Simulation summary

According to DFT-PBEsol, BaSrIn2 [R3m] has an elastic constant C13 of 12.90 GPa, an elastic constant C33 of 18.97 GPa, an elastic constant C44 of 18.02 GPa, a Poisson's ratio (Voigt–Reuss–Hill average) of 0.235, a longitudinal sound speed in the polycrystalline material of 2.661 km/s and a transverse acoustic velocity vT in polycrystalline form of 1.566 km/s. According to DFT-r2SCAN, orthorhombic BaCa2Pb [Cmcm] has a heat of formation of -0.52 eV/atom. At the GW (G0W0@r2SCAN) level, MgSbTe2Br [C2/m] shows a calculated band gap Eg of 2.08 eV. According to CHGNet 0.3.0+D3(BJ) (machine-learned potential), 1T-HfS2 [P-3m1] ([0001] axis strained uniaxially by -2%) has a volume of 21.6 A^3/atom.